DFT results

With PBEsol ΔSCF on r2SCAN+rVV10 geometries, we obtain for a C atom (bonded to 3 H and N) of intact adsorbed MeNH2 on NiAl(110) (clean surface) (areal coverage of 1.08 per square nanometer) (remark: not checked against measurements) a core-level C 1s binding-energy shift (relative to C bonded to 3 H and N in gaseous MeNH2, after adding the adsorbate-free surface's work function) of -0.62 eV. With PBEsol ΔSCF on r2SCAN+rVV10 geometries, we obtain for a C atom (bonded to 3 H and Al) of intact adsorbed AlMe2Cl on AlN(10$\bar{1}$0) (clean surface) (areal coverage of 1.08 per square nanometer) (remark: not checked against measurements; at best metastable, as a reacted form is lower) a C 1s core-electron binding energy shift (ΔCEBE) relative to C attached to 3 H and Al in an isolated (CH3)2AlCl molecule of -1.18 eV. Calculations on a C atom (in a molecule with no bond to the surface; bonded to 2 H, O and C) of intact adsorbed BuOH on (101)-oriented α-cristobalite SiO$_2$ with a single-silanol surface concentration of 4.9 × 10¹⁴ cm⁻² (areal coverage of 0.61 per square nanometer) with PBEsol ΔSCF on r2SCAN+rVV10 geometries (remark: not checked against measurements) yield a core-level C 1s binding-energy shift (relative to C bonded to 2 H, O and C in gaseous BuOH) of 0.14 eV. Calculations on a C atom (bonded to 2 H, O and C) of intact adsorbed EtOH on bare Ir(111) (coverage 0.98 per nm²) with r2SCAN ΔSCF on r2SCAN+rVV10 geometries (remark: not checked against measurements) yield a core-level C 1s binding-energy shift (relative to C bonded to 2 H, O and C in gaseous EtOH, after adding the adsorbate-free surface's work function) of -0.76 eV, an initial-state part of the C 1s shift (relative to C bonded to 2 H, O and C in gaseous EtOH, after adding the adsorbate-free surface's work function) of 1.69 eV and a final-state (screening) part of the C 1s shift (relative to C bonded to 2 H, O and C in gaseous EtOH, after adding the adsorbate-free surface's work function) of -2.45 eV. Calculations on a C atom (bonded to 2 H and 2 C; 2.9 Å above the adsorbate-free surface's top heavy atom) of intact adsorbed BuSH on bare Si(100) in the p(2×2) buckled-dimer reconstruction (areal coverage of 0.85 per square nanometer) with r2SCAN ΔSCF on r2SCAN+rVV10 geometries (remark: not checked against measurements) yield a core-level C 1s binding-energy shift (relative to C bonded to 2 H and 2 C in gaseous BuSH, 1.52 and 1.53 Å from its heavy neighbours) of -0.53 eV, an initial-state part of the C 1s shift (relative to C bonded to 2 H and 2 C in gaseous BuSH, 1.52 and 1.53 Å from its heavy neighbours) of 0.96 eV and a final-state (screening) part of the C 1s shift (relative to C bonded to 2 H and 2 C in gaseous BuSH, 1.52 and 1.53 Å from its heavy neighbours) of -1.49 eV. With r2SCAN ΔSCF on r2SCAN+rVV10 geometries, we obtain for a C atom (in C5H9N2, which has no bond to the surface; bonded to H and 2 N) of reacted 1,3-dimethylimidazol-2-ylidene (turned into C5H9N2 (with H from the slab, with no bond to the surface)) on 4H-SiC(0001), with one OH on each top Si atom (coverage 1.02 per nm²) (remark: not checked against measurements; an idealized termination; other products may be lower) a core-level C 1s binding-energy shift (relative to C bonded to 2 N in gaseous IMe) of 2.53 eV, an initial-state part of the C 1s shift (relative to C bonded to 2 N in gaseous IMe) of 3.53 eV and a final-state (screening) part of the C 1s shift (relative to C bonded to 2 N in gaseous IMe) of -1.00 eV. With r2SCAN ΔSCF on r2SCAN+rVV10 geometries, we obtain for a C atom (bonded to H and 2 C, and to 2 Mo of the surface; one of 4 alike) of intact adsorbed Ru(EtCp)2 on bare Mo(110) slab (areal coverage of 0.89 per square nanometer) (remark: not checked against measurements; partly dissociated, with a bond stretched by over 18%) a C 1s core-level shift (CLS), vacuum-aligned by adding the adsorbate-free surface's work function, referenced to C bonded to H, 2 C and Ru in an isolated Ru(EtCp)2 molecule (heavy-neighbour distances 1.43, 1.43 and 2.18 Å) of -0.96 eV, an initial-state part of the C 1s shift (relative to C bonded to H, 2 C and Ru in gaseous Ru(EtCp)2, 1.43, 1.43 and 2.18 Å from its heavy neighbours, after adding the adsorbate-free surface's work function) of 1.66 eV and a final-state (screening) part of the C 1s shift (relative to C bonded to H, 2 C and Ru in gaseous Ru(EtCp)2, 1.43, 1.43 and 2.18 Å from its heavy neighbours, after adding the adsorbate-free surface's work function) of -2.62 eV. With PBEsol ΔSCF on r2SCAN geometries, we obtain for O$_\text{C}$-O$_\text{C}$ in diamond (C) (charge +2, atom: C with 3 C at 1.51 to 1.53 Å and 1 O at 1.53 Å, 1.5 Å from the defect) (remark: such values missed their lab check) a binding-energy shift of the C 1s photoemission peak from its position in the defect-free material of 3.35 eV. With PBEsol ΔSCF on r2SCAN+rVV10 geometries, we obtain for a C atom (in C4H10AlO; bonded to H, O and 2 C) of reacted AlMe2(OiPr) (split into C4H10AlO (on Ru) and CH3 (on Ru)) on bare Ru(0001) slab (areal coverage of 0.99 per square nanometer) (remark: not checked against measurements; other products may be lower) a core-level C 1s binding-energy shift (relative to C bonded to H, O and 2 C in gaseous AlMe2(OiPr), after adding the adsorbate-free surface's work function) of -0.84 eV. Calculations on a C atom (bonded to O and Ru, and to 2 Ru and Al of the surface; one of 3 alike) of intact adsorbed tricarbonyl(2,3-dimethylbutadiene)ruthenium on RuAl(110) (clean surface) (areal coverage of 1.00 per square nanometer) with r2SCAN ΔSCF on r2SCAN+rVV10 geometries (remark: not checked against measurements; at best metastable, as a reacted form is lower) yield a C 1s CLS with the bare-surface work function added, vs. gaseous Ru(dmbd)(CO)$_3$ (C site bonded to O and Ru) of -2.89 eV, an initial-state part of the C 1s shift (relative to C bonded to O and Ru in gaseous Ru(dmbd)(CO)3, after adding the adsorbate-free surface's work function) of 0.22 eV and a final-state (screening) part of the C 1s shift (relative to C bonded to O and Ru in gaseous Ru(dmbd)(CO)3, after adding the adsorbate-free surface's work function) of -3.11 eV. Calculations on a C atom (bonded to 3 H and C; one of 4 alike) of intact adsorbed SiH3(NiPr2) on bare Cu(111) (coverage 1.14 per nm²) with RPBE ΔSCF on r2SCAN+rVV10 geometries (remark: not checked against measurements; at best metastable, as a reacted form is lower; the hole is probably overscreened in this small cell) yield a chemical shift of the carbon 1s binding energy relative to C with 3 H and one C as neighbours in SiH$_3$(NiPr$_2$) vapour after adding the work function of the surface without adsorbate of -1.07 eV. Calculations on a C atom (bonded to H, 2 C and Ru; one of 8 alike) of intact adsorbed Ru(EtCp)2 on clean α-Al$_2$O$_3$(0001) (areal coverage of 0.73 per square nanometer) with HSE06 ΔSCF on r2SCAN+rVV10 geometries (remark: not checked against measurements) yield a core-level C 1s binding-energy shift (relative to C bonded to H, 2 C and Ru in gaseous Ru(EtCp)2, 1.43, 1.43 and 2.18 Å from its heavy neighbours) of 0.27 eV. Calculations on a C atom (in C5H9N2, which has no bond to the surface; bonded to H and 2 N) of reacted 1,3-dimethylimidazol-2-ylidene (turned into C5H9N2 (with H from the slab, with no bond to the surface)) on Si$_{0.5}$Ge$_{0.5}$(100)-(2×1) with the dangling bond of every dimer atom saturated by one H (areal coverage of 0.82 per square nanometer) with r2SCAN ΔSCF on r2SCAN+rVV10 geometries (remark: not checked against measurements; one random arrangement of the alloy; other products may be lower; a charge-transfer final state, so the main line may lie higher) yield a core-level C 1s binding-energy shift (relative to C bonded to 2 N in gaseous IMe) of 1.12 eV and a final-state (screening) part of the C 1s shift (relative to C bonded to 2 N in gaseous IMe) of -2.19 eV. Calculations on a C atom (in C6H16NSi; bonded to H, 2 C and N; one of 2 alike) of reacted SiH3(NiPr2) (split into C6H16NSi (on Ga and O) and H (on Zn)) on bare non-crystalline InGaZnO$_4$ (areal coverage of 0.86 per square nanometer) with PBEsol ΔSCF on r2SCAN+rVV10 geometries (remark: not checked against measurements; one small patch, and a learned potential made the glass; other products may be lower) yield a core-level C 1s binding-energy shift (relative to C bonded to H, N and 2 C in gaseous SiH3(NiPr2)) of 0.62 eV. With PBEsol ΔSCF on r2SCAN+rVV10 geometries, we obtain for a C atom (in C3H9Si; bonded to 3 H and Si; one of 3 alike) of the adsorbed product of the step SiMe3(NMe2) → SiMe3* + NMe2* on bare anatase TiO2(101) (coverage 0.86 per nm²) (remark: not checked against measurements; the product may have lower forms) a shift in carbon 1s binding energy from its value for C bonded to 3 H and one Si in N,N-dimethyltrimethylsilylamine vapour of -0.21 eV. Calculations on a C atom (in C6H6N; bonded to N and 2 C) of the adsorbed product of the step OH* + aniline → NHPh* + H2O on hydroxylated (0001) slab of wurtzite ZnO (bridging OH: 5.6 nm⁻²) (areal coverage of 0.92 per square nanometer) with HSE06 ΔSCF on r2SCAN+rVV10 geometries (remark: not checked against measurements; the slab has an unscreened polarization field; the product may have lower forms) yield a C 1s binding energy shift vs. C bound to N and 2 C in gaseous aniline of -2.46 eV. With r2SCAN ΔSCF on r2SCAN+rVV10 geometries, we obtain for a C atom (in C9H24HfN3; bonded to 3 H and N; C-N 1.45 Å) of the adsorbed product of the step N-H* + Hf(NEtMe)4 → N-Hf(NEtMe)3* + HNEtMe on β-Si$_3$N$_4$(0001) (6.0 NH$_2$/nm², 6.0 NH/nm²) (areal coverage of 0.67 per square nanometer) (remark: not checked against measurements; the product may have lower forms) a C 1s core-electron binding energy (CEBE) relative to that of C with 3 H and one N as bonded neighbors in the free TEMAH molecule of -1.24 eV, a C 1s core-level shift in the initial-state approximation, referenced to C bonded to 3 H and one N in the free Hf(NEtMe)4 molecule of -0.45 eV and a C 1s core-level shift (final-state part only) vs. C bonded to 3 H and N in gas-phase tetrakis(ethylmethylamino)hafnium of -0.79 eV. With r2SCAN ΔSCF on r2SCAN+rVV10 geometries, we obtain for a C atom (in C4F5; bonded to 2 C, and to Ti of the surface) of reacted octafluorocyclobutane (split into F (on Ti), C4F5 (on Ti) and 2 × F (on Si and Ti)) on clean C54 TiSi$_2$(001) surface (areal coverage of 0.64 per square nanometer) (remark: not checked against measurements; the thin slab distorts; the surface is metastable, as it has a lower form; other products may be lower) a core-level C 1s binding-energy shift (relative to C bonded to 2 F and 2 C in gaseous C4F8, after adding the adsorbate-free surface's work function) of -9.94 eV, an initial-state part of the C 1s shift (relative to C bonded to 2 F and 2 C in gaseous C4F8, after adding the adsorbate-free surface's work function) of -6.67 eV and a final-state (screening) part of the C 1s shift (relative to C bonded to 2 F and 2 C in gaseous C4F8, after adding the adsorbate-free surface's work function) of -3.27 eV. With r2SCAN ΔSCF on r2SCAN+rVV10 geometries, we obtain for a C atom (in C3H5O; bonded to O and C, and to Co of the surface) of reacted EtCOOH (split into C3H5O (on Co and Si) and OH (on Si)) on clean Si-Co-Si trilayer-terminated CoSi$_2$(111) (areal coverage of 0.91 per square nanometer) (remark: not checked against measurements; other products may be lower) a C 1s XPS chemical shift from C bound to 2 O and one C in gas-phase CH3CH2COOH, with the work function of the surface before adsorption added of -4.63 eV, an initial-state part of the C 1s shift (relative to C bonded to 2 O and C in gaseous EtCOOH, after adding the adsorbate-free surface's work function) of 0.26 eV and a final-state (screening) part of the C 1s shift (relative to C bonded to 2 O and C in gaseous EtCOOH, after adding the adsorbate-free surface's work function) of -4.89 eV. With PBEsol ΔSCF on r2SCAN+rVV10 geometries, we obtain for a C atom (bonded to 3 H and Si; one of 2 alike) of intact adsorbed SiMe2(NMe2)2 on a-HfO$_2$ with OH coverage of 6.7 nm⁻² (areal coverage of 0.84 per square nanometer) (remark: not checked against measurements; one small patch, and a learned potential made the glass) a C 1s XPS chemical shift vs. C bonded to 3 H and one Si in gas-phase BDMADMS of -0.99 eV. Calculations on a C atom (bonded to O and 2 C, and to W of the surface; one of 2 alike) of intact adsorbed hexafluoroacetylacetone (enol) on bare W(110) slab (areal coverage of 0.88 per square nanometer) with PBEsol ΔSCF on r2SCAN+rVV10 geometries (remark: not checked against measurements) yield a core-level C 1s binding-energy shift (relative to C bonded to O and 2 C in gaseous Hhfac, 1.23, 1.43 and 1.54 Å from its heavy neighbours, after adding the adsorbate-free surface's work function) of -3.72 eV. Calculations on an added C atom (bonded to 1 O at 1.36 Å, 1 C at 1.45 Å and 1 Si at 1.95 Å; 0.4 Å into the amorphous SiO2 from the interface at the C face (000-1) of 4H-SiC) at interstitial C (charge -1; spin moment 1 μB; 0.4 Å into the amorphous SiO2 from the interface at the C face (000-1) of 4H-SiC) in a stack of SiO$_2$ on the {0001} faces of 4H-SiC (structural model 3) with PBEsol ΔSCF on HSE06 geometries (remark: atoms' shifts narrowly missed their lab check; one small model of the interface; the mean of any spin-split line; a lower structure may be missing; includes this model's interface dipole) yield an E$_B$(C 1s) − ⟨E$_B$⟩(C 1s inside defect-free 4H-SiC) of 1.40 eV. With PBEsol ΔSCF on r2SCAN+rVV10 geometries, we obtain for a C atom (bonded to 3 H and N; one of 2 alike) of intact adsorbed SiMe3(NMe2) on TiN(100) (clean surface) (areal coverage of 0.86 per square nanometer) (remark: not checked against measurements; the hole is probably overscreened in this small cell) a shift in carbon 1s binding energy, after adding the work function of the surface without adsorbate, from that of C bonded to 3 H and one N in N,N-dimethyltrimethylsilylamine vapour of -1.37 eV. Calculations on a C atom (in C3H9Si; bonded to 3 H and Si; one of 3 alike) of reacted SiMe3Cl (split into C3H9Si (on O) and Cl (with no bond to the surface)) on OH/H-terminated Ge(100)-(2×1) (one of each per dimer, all OH on the same side of the dimer row) (areal coverage of 0.78 per square nanometer) with PBEsol ΔSCF on r2SCAN+rVV10 geometries (remark: not checked against measurements; other products may be lower) yield a C 1s XPS chemical shift vs. C bonded to 3 H and one Si in gas-phase TMCS of -1.05 eV.